Calculated properties

When MnP-type CrAs is calculated with PBEsol, the magnetic moment is 1.22 μB per atom. Experimentally, CrAs (zincblende, F-43m) has a saturation moment per atom of 1.5 μB (film, 300 K, epitaxial on GaAs(001), field in plane, SQUID magnetometry).
We ran PBE on a Ba dopant on a K site (Ba_K) in KO₃Cl phase II in R3m (1 in 7) and found that its largest on-site spin moment is 0.173 Bohr magnetons.
We ran PBEsol on rhombohedral TiAl₃O₆ in R3 and found that its cell parameter a is 4.872 Å and its c-axis length is 13.22 Å.
We ran HSE06@PBE on orthorhombic Si₂N₂O in Cmc2₁ and found that its theoretical E_g (direct) is 6.585 eV.
We ran r2SCAN on monoclinic ZnIn₂Te₃Se in Cm and found that its formation enthalpy is -0.56 eV atom⁻¹.
We ran PBE on a Cu dopant on a Co site (Cu_Co) in tetragonal Fe₂CoPd in P4/mmm (25% Cu) and found that its density of states within about 0.4 eV of the Fermi energy is 0.808 states/eV per atom, its spin polarization near the Fermi level is -59.42 %, its net spin magnetisation per cell is 28.94 Bohr magnetons and its largest on-site spin moment is 2.844 Bohr magnetons.
When a (110) slab of monoclinic LiAsSe₂ in C2/m (16.3 Å film) is calculated with HSE06+D3(BJ), the CBM depth below vacuum is 4.85 eV.
We ran rev-vdW-DF2 on a (100) slab of tetragonal ordered InP₀.₂As₀.₈ in I4̄ (19.1 Å film) and found that its theoretical bandgap energy is 0.55 eV.
When a neutral missing Sn atom (v_Sn) in orthorhombic ordered Sn₀.₁₂₅Ge₀.₈₇₅ in Pmm2 (32-atom cell) is calculated with PBE, the density of states within about 0.4 eV of the Fermi energy is 0.232 states/eV per atom.
When a two-dimensional structure of rhombohedral Sb₂Te₃ in R3̄m (3 layers) is calculated with revPBE+D3(BJ) (remark: doubtful: the gap is so narrow that the bands may be inverted), the electron effective mass m* is 0.09 m₀.
We ran PBEsol on a Ca dopant on a Fe site (Ca_Fe) in cubic FePb₂TaO₆ in Fm3̄m (1 in 4) and found that its net spin magnetisation per cell is 14 Bohr magnetons and its largest on-site spin moment is 3.753 Bohr magnetons.
When Ti substituting for V in Nb4VC2N3 in P-6m2 (1 in 4) is calculated with SevenNet-0 (machine-learned potential), the ΔE_sub is -0.57 eV.